Simulation summary

| crystal | space group | case | functional | remark | result |
|---|---|---|---|---|---|
| clean (110) surface of tungsten | - | reaction WCl5 → WCl5* (between the inhibitors) at a full inhibitor layer of bis(dimethylamino)dimethylsilane (bound by SiMe2(NMe2)2 → SiC4H12N* + C2H6N*; 1.3 per nm²), 1.48 nm² supercell, gas pressure 10 Pa | transition-state theory on optB88-vdW//r²SCAN+rVV10 | not checked against measurements; from a constrained structure, not a true saddle; the adsorbed precursor is ionized, so this holds only at about one per cell; the top may be a constrained point on the way into the layer; with estimated vibrations | log10 of the rate constant from the adsorbed state in s⁻¹ at 400 °C 9.9 |
| corundum-type gallium oxide | - | Zn interstitial, under the most favourable growth conditions for the dopant, Δμ_Zn = -0.41 eV relative to the elemental phase | r²SCAN with HSE06 band edges | a lower state may be missing; not checked against measurements | defect formation energy at the valence band maximum (q = +2) -3.60 eV; defect formation energy at mid-gap 1.04 eV |
| amorphous HfO₂ with 6.7×10¹⁴ OH/cm² | - | reaction [C6H6N]* + Hf(MeCp)2Me2 → Me* + [C6H6N]Hf(MeCp)2Me (Hf(MeCp)2Me2 = dimethylbis(methylcyclopentadienyl)hafnium) at a full inhibitor layer of aniline (bound by aniline + OH* → C6H6N* + H2O; 4.2 per nm²), in-plane cell area 1.19 nm² | rev-vdW-DF2//r²SCAN+rVV10 | not checked against measurements; a higher saddle may lie on the way; from a constrained structure, not a true saddle; one patch of a glass that a learned potential made | E_TS − E(separated reactants) 1.72 eV |
| Ir(111) with adsorbed BHOC(CH₃)(CHC(CH₃)(O)) | - | - | rev-vdW-DF2 | this method missed its lab check; some starts fell apart, so it may be short-lived | formation energy referenced to gas-phase BH₃, H₂O, CH₄ and H₂ 1.93 eV |
| amorphous SiO₂ with 4.1 Si-CH₃ groups/nm² | - | O atom (in a molecule with no bond to the surface; bonded to C; one of 6 alike) of intact adsorbed dicobalt hexacarbonyl tert-butylacetylene, coverage 0.69 × 10¹⁴ cm⁻² | HSE06 ΔSCF on r²SCAN+rVV10 geometries | its lab check passed, but had no case like this; one small patch, and a learned potential made the glass | BE(O 1s) relative to E_vac of the surface prior to adsorption (single-line experimental calibration) 538.57 eV; ΔBE(O 1s) vs. the substrate peak 1.29 eV |
| low-density amorphous InGaZnO₄ (4.75 g/cm³) | - | O atom (bonded to 2 In and 1 Ga; to 2 In and 1 Zn without the defect; 2.08 Å from the defect) at an O vacancy (charge +2; the missing O was bonded to 2 In and 1 Ga; nearest metals In at 2.2 Å, Ga at 2.3 Å, Zn at 2.8 Å and In at 3.3 Å) | r2SCAN | not checked against measurements; a learned potential made the glass; includes a lasting rearrangement of the glass; without the cell's charged background, about 0.2 eV higher per unit of positive charge; with the core hole its sign may differ | ΔE_B(O 1s, initial state) with respect to the pristine-film O average 0.06 eV; initial-state O 1s core-level binding energy shift relative to the same atom in the defect-free structure 0.35 eV |
| gas-phase addition of H₂O to WO₂Cl₂ to form WO(OH)₂Cl₂ | - | - | ωB97M-V//ωB97X-D3(BJ) | not checked against measurements | enthalpy of the singlet transition state relative to the separated reactants at 298 K 46.4 kJ/mol |
| slab model of the monoclinic ZrO₂ (111) surface (P21/c, free-standing, 5 cation layers) | - | each face losing 2 O per 49 Å² and gaining 2 F for every O lost | r²SCAN+rVV10 | not checked against measurements | surface formation energy (mean of both faces, relative to the crystal and free HF and H2O at 0 K) 0.1 J/m2; E − E_ref (ref.: bulk monoclinic P21/c with isolated HF and H₂O at 0 K) 36.4 meV per cation; reaction energy ΔE_r of the pristine film with HF, releasing H₂O, per O replaced by 2 F (negative if favourable) -2.230 eV; magnitude of the vacuum potential step across the slab 0.00 eV; ionisation energy change ΔIE from the bare film (bulk band-edge reference, two-face average) 1.26 eV |
| zincite (zinc oxide) | - | complex formed by a Zn-site vacancy and Cu on the Zn site, charge +1, spin 2, about C1 symmetry, nucleus: Zn with 4 O at 1.94 to 2.01 Å, 4.55 Å from the atom with the most spin | PBEsol on HSE06 geometries | the ground state is unsure; sensitive to the k-mesh | ⁶⁷Zn quadrupolar coupling constant C_Q 11.1 MHz; site spin magnetisation (Voronoi-cell integration) 0.015 electrons |
| Si₀.₅Ge₀.₅(100) with Si–OH and Ge–H on every dimer, alternating between the two sides of the row | - | etch step (*Ge)(*GeH)(*Si)Si(OH) + H2O(g) + H2O(g) → (*Ge)(*Si)Si(OH)2 + *GeH2 + H2O(g) (H2O breaking the Si-Ge dimer bond, with a second H2O as the proton's relay), reacting Si initially bonded to O (1.66 Å), Si (2.36 Å), Ge (2.40 Å) and Ge (2.46 Å), breaking the 2.46 Å bond, cell area 1.22 nm² | RPBE//r²SCAN+rVV10 | r2SCAN+rVV10 missed its lab check on barriers; a higher saddle may lie on the way; one random arrangement of the alloy | barrier height ΔE‡ above the adsorbed pre-reaction complex 1.36 eV; relative TS energy (separated reactants = 0) 0.84 eV; backward barrier from the surface-bound products 1.49 eV |
| polar orthorhombic (Pca21) ZrO2 with V on 12.5% of the cation sites and N on 6.25% of the anion sites | - | stress-free, one quasi-random Zr28V4O60N4 cell | r²SCAN+rVV10 | not checked against measurements; the polar phase is strongly distorted; a more distorted form of the stress-free polar phase is lower | a-axis lattice constant 5.316 angstrom; lattice constant b 5.033 angstrom; unit-cell edge c 5.073 angstrom |
| 4H-SiC | P63mc | Br on C's site, 4H polytype, hexagonal (h) C site, charge +3, no free-carrier scattering, averaged over directions | PBEsol (partly with r²SCAN force constants) + T-matrix and Boltzmann transport | the same calculation in r2SCAN missed its lab check on dopants that give free carriers; the defect's scattering is probably a little low; rough, as it's largely extrapolated to long waves; from a small supercell, whose images affect the defect strongly | κ_L at 300 K with 1 × 10²¹ defects/cm³ 59.1 W/(m K) |
| HCOOH* → COOH* + H* on Ru(0001) | - | - | harmonic transition-state theory on r²SCAN+rVV10//rev-vdW-DF2 | the same calculation in rev-vdW-DF2 missed its lab check on barriers | lg(k_fwd/s⁻¹) at 200 °C 12.6; lg(k_fwd/s⁻¹) at 300 °C 12.6; lg(k_fwd/s⁻¹) at 400 °C 12.5; 300 °C reverse rate constant per site at unit coverages, log10(k/s⁻¹) 4.7; log10 of the reaction probability per incident gas molecule at 300 °C 0.0 |
| amorphous In-Ga-Zn oxide (In:Ga:Zn = 1:1:4) | - | O atom (bonded to 4 Zn; 2.97 Å from the defect) at interstitial H (charge -1; as H on metal; nearest metals Zn at 1.6 Å, Zn at 2.0 Å, Zn at 2.5 Å, Zn at 2.7 Å and Zn at 3.1 Å) | r2SCAN | such values missed their lab check; a learned potential made the glass; usually not the lowest form at this charge | nuclear quadrupole coupling constant C_Q of ¹⁷O -1.66 MHz; quadrupole asymmetry parameter η 0.75 |
| surface formed when 8.5 F atoms per nm² are added to clean Si(100) with p(2×2) dimer buckling | - | recoil ejection of SiF2 from the surface, one run with SiF₂ recoiling as a unit at an initial 5.12 eV along the outward normal, bound to the surface by 2 Si–Si bonds, its Si starting 1.49 Å below the uppermost atom, 1.18 nm² supercell at 0 K | r²SCAN molecular dynamics | may be off, as the trajectory didn't conserve energy well | normal kinetic energy of SiF₂ at 14.58 fs 4.23 eV; normal kinetic energy of SiF₂ at 29.42 fs 2.76 eV; normal kinetic energy of SiF₂ at 50.17 fs 1.18 eV; normal kinetic energy of SiF₂ at 262.66 fs 0.02 eV; normal kinetic energy of SiF₂ at 377.07 fs 0.11 eV; normal kinetic energy of SiF₂ at 465.34 fs 0.11 eV |
| a-Si₃N₄ with 4.3 NH₂ sites and 4.3 NH sites per nm² of surface | - | N atom (bonded to 2 C and Zr, and to Si of the surface) of intact adsorbed Zr(NMe2)4, coverage 0.86 × 10¹⁴ cm⁻² | r²SCAN on r²SCAN+rVV10 geometries | one small patch, and a learned potential made the glass; the surface is metastable, as it has a lower form; partly dissociated, with a bond stretched by over 18%; a bond of the surface opens | ground-state q_Bader(N) -1.50 e; final-state partial charge on N from Bader analysis, including the charge of the core hole -1.33 e; Bader electron gain ΔN of the adsorbate in response to core ionization (overestimates the transferred charge) 0.17 |
| AlI(CH₃CH(CH₂)CH₃)3 adsorbed on the mixed Al–Sc termination of Al₃Sc(111) | - | - | rev-vdW-DF2 | an adsorbate has partly split | d_min(C–Sc), adsorbate C to surface Sc 2.74 angstrom; d_min(H–Sc), adsorbate H to surface Sc 2.24 angstrom; d_min(I–Sc), adsorbate I to surface Sc 2.99 angstrom; d_min(I–Al), adsorbate I to surface Al 2.99 angstrom; longest Al–C bond in the adsorbed species 2.03 angstrom; longest C–C bond in the adsorbed species 1.54 angstrom |
| cyclo[CCHCHCHCH]_ad → CHCHCHCHC_ad on the (0001) surface of Co | - | - | harmonic transition-state theory on RPBE//rev-vdW-DF2 | - | lg(k_fwd/s⁻¹) at 200 °C 7.5; lg(k_fwd/s⁻¹) at 300 °C 8.4; lg(k_fwd/s⁻¹) at 400 °C 9.0; lg(k_rev/s⁻¹) at 300 °C 5.2 |
| gas-phase reaction CoCp(vtms)(CO) → CoCp(vtms) + CO | - | vtms: vinyltrimethylsilane | r²SCAN-D4//PBE0-D3(BJ) | this method missed its lab check; the functionals disagree widely | DH_298 (bond dissociation enthalpy) 166.0 kJ/mol |
| the reactant complex of the gas-phase reaction MoH2Cp2 + cyclo[OSiH2OSiH2OSiH2OSiH2] → MoH(OSiH2OSiH2OSiH2OSiH3)Cp2 | - | singlet; second reactant: a molecular model of a siloxane ring of four Si; surface modeled: silica | ωB97M-V//ωB97X-D3(BJ) | not checked against measurements | enthalpy relative to the separated reactants at 298 K -34.5 kJ/mol |
| TiN(111) with 1 ML NH on the next N sites and adsorbed SiCl₄ | - | molecular adsorbate, areal density 1.08 nm⁻² | r²SCAN+rVV10 | an idealized termination | Q_Bader(adsorbate), net -0.01 e; work function shift upon adsorption 0.03 eV |
| the reaction CN* → C* + N* on Si-terminated tetragonal WSi2(112) | - | - | r²SCAN+rVV10//rev-vdW-DF2 | the same calculation in rev-vdW-DF2 missed its lab check; a much lower path may exist | activation barrier relative to the adsorbed reactant 2.13 eV |
| bare NiAl (110) substrate | - | surface Al atom (bonded to 6 Ni and 3 Al, and to O of the adsorbate; 0.1 Å above the adsorbate-free surface's top heavy atom) beside reacted W(CO)6 (split into C5O5W (on Al and Ni) and CO (on Ni)), coverage 1.08 × 10¹⁴ cm⁻² | r²SCAN on r²SCAN+rVV10 geometries | other products may be lower | ground-state q_Bader(Al) 1.82 e; final-state partial charge on Al from Bader analysis, including the charge of the core hole 0.43 e |
| gas-phase dissociative ionization e⁻ + SiH3Ph → SiH2Ph + H⁺ + 2 e⁻ | - | - | ωB97M-V//ωB97X-D3(BJ) | not checked against measurements | reaction threshold energy from thermochemistry at 0 K 17.31 eV |
| SrNi₃Ge₂ | P6₃/mmc | - | r²SCAN + Boltzmann transport | this method missed its lab check | phonon-limited electrical resistivity along a at 373 K 11.0 μΩ-cm; ρ_c(373 K), phonon-limited 272 μΩ-cm; direction-averaged phonon-limited resistivity at 373 K 16.1 μΩ-cm |
| c-boron nitride | - | P on the B site, N_defect = 1E+20 cm-3, zero defect charge | HSE06 (partly with r²SCAN force constants) + T-matrix and Boltzmann transport | the same calculation in r2SCAN missed its lab check; from a small supercell, whose images affect the defect strongly | ⟨τ_ph-def⁻¹⟩ at 3 THz (mass difference only) 0.059 ns⁻¹; ⟨τ_ph-def⁻¹⟩ at 4 THz (mass difference only) 0.20 ns⁻¹; ⟨τ_ph-def⁻¹⟩ at 6 THz (mass difference only) 1.3 ns⁻¹; ⟨τ_ph-def⁻¹⟩ at 8 THz (mass difference only) 6.3 ns⁻¹; ⟨τ_ph-def⁻¹⟩ at 12 THz (mass difference only) 100 ns⁻¹; ⟨τ_ph-def⁻¹⟩ at 16 THz (mass difference only) 85 ns⁻¹ |
| electron-impact fragmentation of PO₂F gas into the cation PO₂⁺ and the atomic anion F⁻ | - | - | ωB97M-V//ωB97X-D3(BJ) | not checked against measurements | reaction threshold energy from thermochemistry at 0 K 12.62 eV |
| an isolated pair of neutral Li and Se atoms | - | lowest electronic state found, classical scattering by the repulsive part of the potential, by centre-of-mass energy | scalar-relativistic Hartree-Fock | not checked against measurements | σ_m at 100 eV 1.79 Å²; σ_m at 300 eV 0.910 Å²; σ_m at 1000 eV 0.361 Å²; σ_m at 3000 eV 0.134 Å² |
| single N-for-O substitution in an amorphous oxide with cation composition In:Ga:Zn = 4:1:1 | - | fourfold O site in the pristine host, with Ga at 1.98 Å and In at 2.11, 2.23 and 2.43 Å | DD-PBE0 | a learned potential made the glass; not checked against measurements, and a related check on crystals missed; a single hole may be bound too weakly; one site in one model | E_CBM - E(+1/0) 0.88 eV; E_CBM - E(0/-1) 1.01 eV; E(+1/0) - E_VBM 2.23 eV; E(0/-1) - E_VBM 2.11 eV |
| Re2Al | I4/mmm | randomly placed Re vacancies, 6.2 per 100 lattice sites, or 9% of the Re sites, atoms at rest, averaged over directions | r²SCAN + Kubo-Greenwood on PBEsol geometries | not checked against measurements | residual (zero-temperature) resistivity 143 μΩ-cm; ρ_res/c (c = defect concentration) 23 μΩ cm per % of sites |
| (112̄0)-oriented 180° domain wall in InN with the wurtzite structure | - | armchair-oriented inversion boundary | r2SCAN | not checked against measurements; one structure has almost no gap | domain-wall energy 241.3 mJ/m²; domain-wall motion barrier per unit wall area 203.7 mJ/m² |
| one additional C atom incorporated in an amorphous Ta₂N matrix | - | in one cell, at the highest saddle of the easiest endless path, with nearby atoms Ta 2.00, Ta 2.03, Ta 2.18, Ta 2.42 Å away, without zero-point energy | PBEsol on rescaled r²SCAN geometries | not checked against measurements; an unconverged hop may be higher; for H in metallic glasses such barriers are mostly above the measured ones; a learned potential made the glass | activation energy of permeation (per atom, from diamond) 1.67 eV; energy barrier to diffusion E_diff 2.82 eV |